- bare NiSi(010), in the setting Pnma, whose b is the shortest axis, O atom (in O3Ru; bonded to Ru, and to 2 Ni of the surface) of reacted RuO4 (split into O3Ru (on Ni and Si) and O (on Si)), coverage 0.89 per nm²: r2SCAN on r2SCAN+rVV10 geometries (remark: the thin slab distorts; the surface is metastable, as it has a lower form; other products may be lower) O Bader charge (ground state) -0.82 e, QTAIM charge of O in the presence of the core hole, including the hole's charge -0.65 e, increase in the adsorbate's Bader electron population with the core hole (an overestimate of the charge transfer) 0.89
- H-transfer step from adsorbed CHC(CH)O to the Ru(101̄5) surface, CHC(CH)O* → CHC(C)O* + H*: harmonic transition-state theory on optB88-vdW//rev-vdW-DF2 (remark: the same calculation in rev-vdW-DF2 missed its lab check on barriers) lg(k_fwd/s⁻¹) at 200 °C 8.4, lg(k_fwd/s⁻¹) at 300 °C 9.2, lg(k_fwd/s⁻¹) at 400 °C 9.8, log10 of the reverse reaction rate per site in s⁻¹ at unit coverages and 300 °C 6.6